ordered Ge<sub>0.25</sub>Si<sub>0.75</sub> (space group #187)
functional: PET-OMAD-S (machine-learned potential)
lowest optical phonon at the zone centre (negative if imaginary): 59.12 cm⁻¹

C1 Se6 Sn2 (space group #21)
functional: SevenNet-l3i5 (machine-learned potential)
remark: doubtful: it relaxed to a cell whose proportions differ from the given one's by over 8%
lowest optical phonon at the zone centre (negative if imaginary): -29.75 cm⁻¹